Calculations on Li6AsP (P-6m2) with DFT (PBEsol) yield a theoretical band gap of 0.5 eV.

With r²SCAN0, we obtain for CsYIn2I4Br2 (P1, #1) a theoretical band gap of 3.8 eV.

With HSE06 hybrid DFT, we obtain for CaO2 (calcium peroxide) (C2/c, #15) (-1.5% biaxial strain in the (001) plane) a theoretical band gap of 5.2 eV.

Calculations on BaNiO3 (P63mc) (-1% biaxial strain in the (0001) plane) with WC yield a theoretical band gap of 1.1 eV.